First-principles data

Task: estimate the DFT-r2SCAN result for sainfeldite (Ca₅(HAsO₄)₂(AsO₄)₂·4H₂O).
Answer: electron band mass 0.52 m₀

Q: What does DFT-r2SCAN give for Sr2Pt3GaSi4 [P-4m2]?
A: The cell volume per atom is 18.5 Å³ per atom.

Task: estimate the DFT-r2SCAN result for BeO₂Rb₂ [No. 14].
Answer: E_above_hull 0.0 meV per atom, E_coh 4.15 eV atom⁻¹ and crystallographic density D_x 3.86 g/cc

Task: estimate the DFT-r2SCAN result for MoTa₂V₃ [No. 166].
Answer: avg. Bader vol. (Ta) 17.5 Å3, avg. Bader vol. (V) 12.6 Å3 and avg. Bader vol. (Mo) 19.9 Å3

Task: estimate the r2SCAN+rVV10 result for Cl₁₂Sn₃Tl₅ [No. 189].
Answer: cell volume per atom 30.2 Å³ per atom

Q: What does DFT-r2SCAN give for Au₂CdF₁₂ [No. 15]?
A: The density-of-states mass of conduction electrons is 10 m₀, the N_c at 300 K is 8e+20 per cm³, the CB1–CB2 separation is 0.00 eV, the hole effective mass m_p* is 12 m₀, the hole DOS effective mass is 16 m₀ and the effective valence band density of states (300 K) is 1.6e+21 per cm³.

Task: estimate the DFT-r2SCAN result for Be₂CsF₈Sc [No. 148].
Answer: CB1–CB2 separation 0.00 eV, hole effective mass m_p* 29 m₀, hole DOS effective mass 35 m₀, effective valence band density of states (300 K) 5.3e+21 per cm³ and energy separation between the two highest valence bands 0.00 eV

Task: estimate the r2SCAN+U result for Cr₂O₁₂P₃ [No. 148].
Answer: electric field gradient (EFG) V_zz at phosphorus nuclei 1.05 ×10²¹ V/m² and P quadrupolar asymmetry parameter η_Q 0.08

Task: estimate the DFT-r2SCAN result for Hf3TiV8 [Cm].
Answer: magnetic moment on the titanium atom 0.58 μ_B

Task: estimate the DFT-r2SCAN result for Al₃IrY₁₀ [No. 194].
Answer: ρλ along the worst axis 67.0 ×10⁻¹⁶ Ω m²

Q: What does DFT-r2SCAN give for OsPZr [No. 62]?
A: The shear modulus is 124 GPa, the Young's modulus (Y) is 317 GPa, the Poisson coefficient is 0.28, the crystallographic density D_x is 11.3 g/cc, the bulk modulus under hydrostatic loading is 241 GPa and the universal elastic anisotropy index is 0.09.

Task: estimate the DFT-r2SCAN result for Li₁₄O₁₄Pb₃Rb₂ [No. 71].
Answer: energy separation between the two highest valence bands 0.00 eV

Q: What does DFT-r2SCAN give for ScY₂ [No. 160]?
A: The mean Bader charge on yttrium atoms is 0.15 e.

Q: What does r2SCAN+U give for NdCu3Fe4O12 [Im-3]?
A: The energy separation to the next valence band of the same spin is 0.00 eV.

Q: What does DFT-r2SCAN give for KLi₂RbS₂ [No. 99]?
A: The mean Bader charge on rubidium atoms is 0.76 e, the mean Bader charge on potassium atoms is 0.79 e, the mean Bader charge on lithium atoms is 0.88 e and the mean Bader charge on sulfur atoms is -1.65 e.

Task: estimate the DFT-r2SCAN result for PrSc3(BO3)4 [C2/c].
Answer: energy separation between the two highest valence bands 0.00 eV

Q: What does DFT-r2SCAN give for Nb₄Ta₅Ti [No. 12]?
A: The electric field gradient (EFG) V_zz at titanium nuclei is -0.76 ×10²¹ V/m², the Ti quadrupolar asymmetry parameter η_Q is 0.87, the magnitude of the Ti quadrupole coupling constant is 4.54 MHz and the highest-frequency Ti NQR line is 0.895 MHz.

Q: What does DFT-r2SCAN give for Al2O3 [Pm]?
A: The energy separation between the two highest valence bands is 0.16 eV.

Task: estimate the DFT-r2SCAN result for CuSiSr₂ [No. 38].
Answer: avg. Bader vol. (Sr) 23.1 Å3, avg. Bader vol. (Cu) 30.1 Å3 and avg. Bader vol. (Si) 36.5 Å3

Task: estimate the r2SCAN+U shifted to the HSE06 gap result for C₂CrCsO₆ [No. 148].
Answer: optical absorption edge at 1 μm⁻¹ (direct transitions only) 4.76 eV, computed absorption onset relative to the band gap 0.09 eV, optical absorption edge at 10 μm⁻¹ (direct transitions only) 4.82 eV, direct absorption coefficient at 589 nm 0.00 per μm and ideal solar cell efficiency for a 0.5 μm thick absorber with direct absorption only 0.0 %

Q: What does DFT-HSE06 give for GeSe₅Sr₄ [No. 79]?
A: The computed band gap is 3.05 eV.

Q: What does DFT-r2SCAN give for Al₄NiRhY₂ [No. 38]?
A: The incompressibility is 97 GPa.

Q: What does DFT-r2SCAN give for Nb3Co3N [Fd-3m]?
A: The electron occupation of the 4d subshell per niobium atom is 4.1, the centroid of the occupied Nb 4d PDOS (E_F = 0) is -2.72 eV, the electron occupation of the 3d subshell per cobalt atom is 7.7, the centroid of the occupied Co 3d PDOS (E_F = 0) is -2.71 eV, the electron occupation of the 2p subshell per nitrogen atom is 4.0 and the centroid of the occupied N 2p PDOS (E_F = 0) is -6.12 eV.

Task: estimate the DFT-r2SCAN result for InNi₄Tm [No. 216].
Answer: shear modulus 63.3 GPa, Young's modulus (Y) 167 GPa, Poisson coefficient 0.32, crystallographic density D_x 10.3 g/cc, bulk modulus under hydrostatic loading 154 GPa and universal elastic anisotropy index 0.19